Simulation summary

| crystal | space group | case | method | remark | result |
|---|---|---|---|---|---|
| gaseous CoCp(CO)(py) | - | name: carbonyl(cyclopentadienyl)(pyridine)cobalt | ωB97M-V//ωB97X-D3(BJ) | not checked against measurements; a ground state's spin is unsure | vertical ionization energy 6.04 eV; adiabatic ionization energy 5.51 eV |
| H<sub>2</sub>SO<sub>5</sub>-induced Ge–Ge bond oxidation in a Ge(GeH<sub>3</sub>)<sub>3</sub>-GeH<sub>3</sub> cluster modeling elemental Ge under aqueous conditions | - | +3 explicit H2O, [preassociated etchant] = 1 M, one-step oxidation | ωB97M-V/SMD//B3LYP-D4 | this method missed its lab check; probably too high, as this functional overestimates saddles with a long O-O bond | Gibbs energy of the transition state relative to the separated reactants (2 Ge-O bonds form, Ge-Ge breaks, O-O breaks and 2 H transfers, 25 °C) 142.5 kJ/mol |
| interstitial O in amorphous In-Ga-Zn-O with an In:Ga:Zn atomic ratio of 2:3:1 | - | site adopting a peroxide structure at charge 0, where one O sits 1.90 Å from Ga and 2.16 Å from In, and the other 1.94 Å from Ga and 2.18 Å from Zn, electron chemical potential at the CBM, energies relative to ½O<sub>2</sub> | HSE06 (relaxed in HSE06) | a learned potential made the glass; not checked against measurements, and a related check on crystals missed; one site in one model | formation energy (charge 0) 0.93 eV |
| Zn<sub>2</sub>SiO<sub>4</sub> glass | - | reaction Zn-O + H2 → Zn-H + H-O of one molecule with one Zn-O bond, attack at Zn in 5-fold O coordination, breaking a typical 2.07 Å bond to O, which has 1 Si and 3 Zn nearest neighbors and bond angles of 96°, 117° and 121° with that bond | r²SCAN+rVV10 | barely checked against measurements; a learned potential made the glass; probably about 0.2 eV too low, to judge by coupled cluster on molecules; the search is unsure in glasses with a metal; reducing the cations instead may be far more favourable; a higher saddle may lie on the way | transition-state energy (relative to the free gas and the empty glass) 1.82 eV; activation barrier (from the molecule's lowest state beside the bond) 1.04 eV |
| titanium disilicide (TiSi<sub>2</sub>) | Cmcm, no. 63 | chromium diffusion by exchange with a vacancy, on the Ti site, paired with a V_Ti, axes a < c < b | PBEsol on r²SCAN geometries | the same calculation in r2SCAN missed its lab check; an upper bound | activation energy of diffusion at a fixed vacancy concentration 4.51 eV |
| theta-alumina | C2/m, no. 12 | magnesium on the aluminum site paired with magnesium on the aluminum site, charge 0, spin 1, on the Al site with 6 O at a mean 1.93 Å and the Al site with 6 O at a mean 1.93 Å, about Ci symmetry, nucleus: O with 2 Al at 1.82 to 1.96 Å and 1 Mg at 2.13 Å, with the most spin, mean of 2 alike | PBEsol on HSE06 geometries | - | isotropic ¹⁷O hyperfine coupling a -9.77 MHz; axial ¹⁷O hyperfine coupling b (A∥ = a + 2b) -33.9 MHz; quadrupole coupling eQVzz/h of ¹⁷O -6.41 MHz; net spin on the atom (in its Voronoi cell) 0.458 electrons |
| bond scission step CCCHCC* → CCCCC* + H* on the Al/Co-terminated (110) facet of CoAl at an initial coverage of 3.3 I* per nm² | - | periodic surface cell of 0.91 square nanometres | rev-vdW-DF2 | this method missed its lab check on clean surfaces' barriers | activation barrier from the adsorbed reactant 2.21 eV; reverse activation barrier from the separately adsorbed products 1.58 eV; energy of the transition state less that on the clean surface, both relative to the gas 1.42 eV |
| outward transport of fluorine atoms at the ZrSi<sub>2</sub> (021) facet terminated by silicon | - | axis convention c < a < b, Γ_F = 4.9 nm⁻² (3 atoms per cell), only the most weakly bound adatom moves, most stable site 2.58–5.16 Å deep → most stable site 0–2.58 Å deep | RPBE on rescaled rev-vdW-DF2 geometries | not checked against measurements; the saddle leads to a state with another adatom moved | overall barrier (without zero-point energy) 0.37 eV |
| amorphous Ga-Zn mixed oxide with a molar Ga-to-Zn ratio of 2:1 | - | O atom (neighbours Ga at 1.85 Å (which has 4 O), Ga at 1.87 Å (4 O), Ga at 1.92 Å (4 O); 3.99 Å from the defect) at an O vacancy (charge +2; the missing O was bonded to 2 Ga and 1 Zn; nearest metals Ga at 2.1 Å, Zn at 2.1 Å, Ga at 2.5 Å, Zn at 2.8 Å and Ga at 3.1 Å), broadening = 1 eV, energy calibrated to expt. ZnO peak | r²SCAN with a full core hole | not checked against measurements; a learned potential made the glass; includes a lasting rearrangement of the glass | peak cross-section of the O K-edge absorption (1st of 2 peaks) 1.23 Mb; peak cross-section of the O K-edge absorption (2nd of 2 peaks) 0.50 Mb |
| zinc and tungsten co-doped Hf<sub>0.5</sub>Zr<sub>0.5</sub>O<sub>2</sub>, monoclinic P21/c polymorph, 6.25% and 6.25% of cation sites respectively | - | cell and ions relaxed to zero stress, single Hf<sub>14</sub>Zr<sub>14</sub>Zn<sub>2</sub>W<sub>2</sub>O<sub>64</sub> SQS cell | r²SCAN+rVV10 | - | mean static permittivity (at fixed strain) 20.0; lowest principal static permittivity (at fixed strain) 16.4; middle principal static permittivity (at fixed strain) 21.2; highest principal static permittivity (at fixed strain) 22.3 |
| pristine Ru(0001) slab | - | band of the antisymmetric deformation of CH3 bonded to N (mixed with the umbrella of CH3 bonded to N; the higher in wavenumber of 2 such; 2 modes per cell) at the reacting site before the step NMe2* → NMe* + CH3* (earlier: NMe2 is adsorbed alone), slab model with a cell area of 1.0 nm² | DFT-PBEsol | such values missed their lab check in r2SCAN+rVV10 | harmonic wavenumber (intensity-weighted mean) 1430 cm-1 |
| amorphous In-Ga mixed oxide with a molar In-to-Ga ratio of 2:1 | - | Ga atom (bonded to 6 O at 1.85 to 2.13 Å), quenched structure 3, no defects | HSE06 on r²SCAN geometries | such values missed their lab check; a learned potential made the glass | quadrupole coupling C_Q of ⁷¹Ga -13.2 MHz |
| CdSe | P63mc | wurtzite structure, in shear on (0001) along [2-1-10], other stresses relaxed | DFT-r2SCAN | - | strain normal to the plane (at 21% shear strain) -0.3 %; strain normal to the plane (at 24.5% shear strain) -0.6 %; strain normal to the plane (at 28% shear strain) -0.9 %; strain normal to the plane (at 31.5% shear strain) -1.4 % |
| bixbyite indium oxide | Ia-3, no. 206 | nitrogen on the oxygen site paired with hydrogen in an interstitial position, total magnetization (μB): 1 for q = +1, 0 for q = 0, metastable minimum for q = 0 | DFT-HSE06 | one charge is never the lowest (negative U); the host also self-traps holes; such values missed their lab check | emission width at 0 K (hole capture at charge 0) 0.42 eV |
| hydroxylated hexagonal La2O3(0001), with 10.0 OH per nm² | - | band of the O-H stretch of weakly hydrogen-bonded OH bonded to Hf and two La (one mode per cell) at the reacting site before the step O-HfCl3* + H2O → O-HfCl2(OH)* + HCl (earlier: HfCl4 binds at O-H and loses Cl as HCl), 1.2 nm² cell | rev-vdW-DF2 | one of several forms of this termination | mean length of the stretching bonds 0.980 Å |
| ZrC | Fm-3m | dissolved Ni, rich limits set by the pure elements or spontaneous vacancies, ignoring other compounds | RPBE on r²SCAN geometries | the same calculation in r2SCAN missed its lab check; this route is in doubt | equilibrium activation energy of diffusion by Zr vacancies, from its most stable site (Zr-rich) 11.13 eV; equilibrium activation energy of diffusion by Zr vacancies, from its most stable site (C-rich) 8.51 eV |